First-principles data

According to r2SCAN, interstitial O near the interface of amorphous SiO2 on amorphous InGaZnO4 (3.2 Å into the amorphous InGaZnO4 from interface 2, bonded to 2 In + 1 O at charge +1, bonded to 3 In + 1 Zn at charge -2) (remark: one site in one model; the glass itself may hold the carrier; includes a wider rearrangement of the stack; the same calculation in HSE06 missed its lab check) has a transition level above valence band of amorphous InGaZnO4 (+1/0) of 0.56 eV and a transition level above valence band of amorphous InGaZnO4 (0/-2) of 1.34 eV.